Crystal, Space group, Method, Result
monoclinic SrBaO4, C2/m, HSE06, E_onset (α = 10 μm⁻¹) 5.824 eV; optical reflectance for 589 nm light 8.766 %; real part of the complex refractive index at 589 nm 1.841; k at 589 nm 0.000; real part of the complex refractive index at 193 nm 2.089; k at 193 nm 0.321
tetragonal MgB2S4, I4/m, r2SCAN, volume per atom 17.4 Å³/atom